r²SCAN+rVV10 gives the Ruddlesden-Popper phase Ba5Sn4O13 (I4/mmm space group, no applied stress, a ≤ b in the frame of the ideal RP cell) (remark: not checked against measurements) a mean angle subtended at a shared anion by adjacent octahedral cations of 179.4 degrees. transition-state theory on rev-vdW-DF2//r²SCAN+rVV10 gives the reaction O-GeCl3* + NH3 → O-GeCl2(NH2)* + HCl (co-reactant's ligand exchange; following O-H* + GeCl4 → O-GeCl3* + HCl; the grafted Ge is bonded to one O of the surface) on α-cristobalite SiO2(101) with a single-silanol density of 4.9 nm⁻² (simulation box cross-sectional area: 1.63 nm2) (remark: r2SCAN+rVV10 missed its lab check on barriers; the products lie above the transition state) a common logarithm of the rate coefficient in s⁻¹ for reaction from the adsorbed state at T = 300 °C of 8.1 and a common logarithm of the rate coefficient in s⁻¹ for reaction from the adsorbed state at T = 400 °C of 8.7. DD-r²SCAN gives P_{In}-Sn_{In} in zinc-blende indium phosphide (energetically preferred configuration in each charge state) (remark: the pair may not be bound) a ΔV_rel (q = +3, EF = EV) of -8.4 Å3, an Ω_rel for q = +3 with EF at the conduction-band minimum of 33.7 Å3, a lower bound over defect orientations of the formation energy change per unit tensile biaxial strain in the (001) plane, charge +3, Fermi level at VBM of 30 meV/%, a maximum dE_f/dε over defect orientations for biaxial tensile strain in the (001) plane, q = +3, EF at the VBM of 41 meV/%, a rate of change of the formation energy with uniaxial-stress tensile strain along [110], q = +3, Fermi energy at the valence band edge, lowest value over orientations of 15 meV/% and a max. dE_f/dε over orientations (uniaxial stress ∥ [110], tensile ε > 0, q = +3, EF = E_VBM) of 22 meV/%. DFT (PBEsol) predicts that Zn diffusing interstitially in anatase titanium dioxide (path: the lowest for long-range travel, charge +2) (remark: not checked against measurements) has a lowest principal value of the elastic dipole difference, saddle point minus orientation-averaged ground state (positive = expansive) of -6.3 eV, a middle principal value of the elastic dipole difference between the transition state and the orientational average of the ground state, positive for expansion of 3.8 eV and a maximum eigenvalue of the elastic dipole difference P_saddle − ⟨Pgs⟩, with ⟨ ⟩ the average over orientations (positive = expansive) of 6.3 eV. r²SCAN with half a core hole predicts that an O atom (neighbours Ga at 1.82 Å (which has 5 O), In at 2.15 Å (6 O), In at 2.30 Å (6 O), In at 2.53 Å (6 O)) in a-InGaZnO (In:Ga:Zn = 2:1:1) (no defects, quench #8, broadening = 1 eV, energy calibrated to expt. ZnO peak) (remark: such values missed their lab check; a learned potential made the glass) has an O K-edge onset energy (σ = 0.25 Mb) of 531.98 eV, an O K-edge XAS centroid (528–548 eV) of 538.74 eV, an energy of the 1st of 3 peaks in the oxygen K-edge X-ray absorption spectrum of 533.8 eV, an E_peak (O K-edge XAS, 2nd of 3 peaks) of 538.3 eV and a position of the 3rd of 3 oxygen K-edge X-ray absorption peaks of 545.1 eV. hybrid DFT (HSE06) gives In_{Sn}-H_{i} in rutile tin dioxide (charge +1, spin 1/2, about C1 symmetry, nucleus: In with 6 O at 2.06 to 2.31 Å, part of the defect, 2.3 Å from the atom with the most spin) a CQ(¹¹⁵In) of 221 MHz, an EFG asymmetry parameter η of 0.12, an integrated spin magnetization in the atom's Voronoi volume of -0.005 electrons, a Ns↑ − Ns↓ in the atom's PAW sphere of -0.002 electrons, a site-projected net spin of p character (PAW sphere) of -0.004 electrons and a d contribution to the site's PAW-sphere spin magnetisation of -0.001 electrons. HSE06 ΔSCF predicts that an O atom (bonded to 1 H at 0.99 Å and 2 Hf at 2.19 Å; bonded to the added H; 6.0 Å into the amorphous HfO2 from the other interface) at interstitial H (charge +1; 5.8 Å into the amorphous HfO2 from the interface) in a stack of amorphous HfO2 on amorphous SiO2 (remark: atoms' shifts narrowly missed their lab check; one small model of the interface) has an O 1s core-level shift (CLS) referenced to the same atom in the defect-free cell of 1.32 eV. r²SCAN+rVV10 gives a surface Ir atom (bonded to 9 Ir, and to Cl of the adsorbate; 1.2 Å below the adsorbate-free surface's top heavy atom; one of 2 alike) beside intact adsorbed NbCl5 on Ir(111), with a quarter layer of O in fcc hollows (2×2) (coverage 0.98 per nm²) (remark: partly dissociated, with a bond stretched by over 18%; at best metastable, as a reacted form is lower; a bond of the surface opens) a lower end of the Ir–Ir bond-length range of 2.68 Å, a longest Ir–Ir bond length of 2.75 Å and a substrate–adsorbate bond distance d(Ir–Cl) of 2.37 Å. DFT (r2SCAN) gives an O atom (bonded to 1 Ga and 3 Zn; 3.88 Å from the defect) at interstitial H (charge -1; as a hydroxyl; nearest metals Zn at 2.3 Å, Zn at 2.4 Å, Zn at 2.5 Å, Ga at 2.5 Å and Zn at 2.7 Å) in amorphous oxide of Ga and Zn in the atomic ratio 1:5 (remark: such values missed their lab check; a learned potential made the glass; metals trap two of the electrons, and in HSE06 such forms are almost never as stable as charge +1; includes a lasting rearrangement of the glass) a ¹⁷O C_Q of -1.55 MHz and an EFG asymmetry parameter η of 0.69. PBEsol ΔSCF on HSE06 geometries gives an O atom (bonded to 1 Zn at 1.96 Å and 2 In at 2.09 to 2.11 Å; 1.5 Å from the defect's centre; 2.3 Å into the amorphous InGaZnO4 from the interface) at a Ga vacancy with added H (charge -2; 3.0 Å into the amorphous InGaZnO4 from the interface) in a stack of amorphous SiO2 on amorphous InGaZnO4 (remark: atoms' shifts narrowly missed their lab check; one small model of the interface; includes a wider rearrangement of the stack) an O 1s core-level shift (CLS) referenced to the same atom in the defect-free cell of -0.28 eV, an initial-state term of ΔEB(O 1s) relative to the same atom in the defect-free model of -0.41 eV and an O 1s ΔBE, final-state part (with defect minus without, same atom) of 0.13 eV. DFT (r2SCAN) predicts that the Co_{Ti} defect in tetragonal strontium titanate (M_tot = 3 μ_B at q = 0, M_tot = 4 μ_B at q = -1, metastable state at q = 0) (remark: a lower electronic state was found; the spin is unsure; depends on the cell's size; may include a distortion of the host itself; such barriers missed their lab check, and real ones can be far lower) has a classical barrier to electron trapping by the defect in charge state 0, from configuration-coordinate curves of 0.06 eV, a ΔEb for e⁻ capture (Marcus), initial charge state 0 of 0.07 eV, a classical thermal barrier for hole capture from the 1D configuration-coordinate model, starting charge state -1 of 0.03 eV and a hole capture barrier from Marcus theory (initial charge state -1) of 0.03 eV. LAK on r²SCAN geometries predicts that the 108 O atoms in amorphous In-Ga oxide (In:Ga = 1:5) (defect-free, quenched sample 7) (remark: such values missed their lab check; a learned potential made the glass) has a mean absolute ¹⁷O quadrupolar coupling constant C_Q over all sites of 4.49 MHz, an average absolute nuclear quadrupole coupling constant (C_Q) of ¹⁷O for the 89 sites with 3-fold metal coordination of 4.86 MHz and an average absolute nuclear quadrupole coupling constant (C_Q) of ¹⁷O for the 19 sites with 4-fold metal coordination of 2.77 MHz.